Simulation summary

Q: What does r²SCAN give for LiNa2PSe4 (I-4, no. 82)?
A: The onset of the high-absorption region (α ≥ 10/μm) is 3.539 eV, the R(589 nm) is 17.86 %, the 589 nm refractive index is 2.464, the extinction coefficient k at 589 nm is 0.017, the 193 nm refractive index is 2.161 and the extinction coefficient k at 193 nm is 1.068.